DFT results

rev-vdW-DF2//r2SCAN+rVV10 predicts that Mo(CO)6 adsorbed on amorphous HfO2 with a surface F density of 6.7 nm⁻² (1.19 nm² cell) (remark: not checked against measurements; includes a rearrangement of the surface; one patch of a glass that a learned potential made; the slab has a lower form) has an adsorption energy of the intact molecule, negative when bound of -0.70 eV.
rev-vdW-DF2//r2SCAN+rVV10 gives tetrakis(dimethylamido)hafnium adsorbed on a full inhibitor layer of CF3C2H4SH (bound by CF3C2H4SH → C3H4SF3* + ½ H2; 5.7 per nm²), less one molecule per cell, on clean Ru(0001) (1.57 nm² cell) (remark: not checked against measurements; the reference layer relaxed to a lower form) an adsorption energy of the intact molecule, negative when bound of -0.43 eV.